At the r2SCAN meta-GGA level, Er2CF2 (space group P-3m1, no. 164) shows a volume of 14 Å³/atom.